Computed values

Pb4Se3S (space group Pm-3m) by r²SCAN -> cell volume per atom 28.8 A^3/atom
Hg2Cd3Te5 (space group I-4m2), As_{Te} (next to 4 Cd), 20% As doping by r²SCAN -> calculated largest spacing between adjacent energy levels near the Fermi level 0.261 eV, calculated HOMO-LUMO gap 0.000 eV
MoO2Br2 (molybdenum dibromide dioxide) (space group Cc), two-dimensional crystal, 1L by rev-vdW-DF2 -> calculated direct gap Eg,dir 1.172 eV
Sn2Ge3SeTe4(010) (space group Cm), 4.2 Å thick layer by HSE (remark: doubtful: the k-mesh, or the interpolation on it, may be too coarse) -> ionization potential (IP) 4.78 eV
tetragonal strontium dicarbide(110) (space group I4/mmm), 5.8 Å thick layer by HSE06@PBE -> calculated energy gap 3.26 eV
Al2PAs (space group R3m), (11-20) surface, 5.9 Å film by DFT-LDA -> CBM depth below vacuum 5.36 eV
InTe (indium monotelluride), two-dimensional crystal by DFT-LDA -> CBM depth below vacuum 4.04 eV
Cu3Ni2(001) (space group Immm), 18.6 Å thick layer by vdW-DF-C09 (remark: doubtful) -> DOS within ~0.2 eV of EF 0.833 states/eV per atom